Computed values

the reaction AlH(CH3)2* → Al(CH3)2* + H* on Al-terminated RuAl(100) precovered with 6.5 CH3 per nm² (1.07 nm² cell) was studied in harmonic transition-state theory on RPBE//rev-vdW-DF2 (remark: the barrier may be too high, as the path starts above the reactants' lowest state; the layer rearranges into a higher form than its reference, and a lower one may exist; the reactant is unbound in this method, so this means little), where its lg(k<sub>fwd</sub>/s⁻¹) at 200 °C equals -2.7, its lg(k<sub>fwd</sub>/s⁻¹) at 300 °C equals 0.2 and its lg(k<sub>fwd</sub>/s⁻¹) at 400 °C equals 2.2. O-vacancy-assisted migration of O-site S in MgO [Fm-3m] (path: the lowest for long-range travel, charge +2) was studied in HSE06 (remark: not checked against measurements), where its ΔP<sub>min</sub>, lowest principal value of the transition-state elastic dipole tensor less the orientational average of the ground-state one (P > 0 for expansion) equals -2.1 eV, its intermediate principal value of the saddle-point elastic dipole tensor relative to the orientation-averaged ground state (positive = expansive) equals 5.8 eV and its largest principal value of the saddle-point elastic dipole tensor relative to the orientationally averaged ground-state dipole tensor (positive for lattice expansion) equals 16.3 eV. the reaction AlH(acac)* → Al(acac)* + H* on Al/Cu-terminated θ-CuAl2(101) (acac: acetylacetonate) was studied in optB88-vdW//rev-vdW-DF2 (remark: this method puts whole depositions too far uphill), where its reaction energy at infinite separation of the adsorbed species equals 0.53 eV. Pb on Si's site in zinc-blende GeSi [F-43m] (ordered model, neutral) was studied in r2SCAN + T-matrix (remark: not checked against measurements; the real, disordered material conducts heat much less well), where its lowest phonon resonance frequency (sharp or broad resonance) in the scattering phase shifts equals 1.7 THz.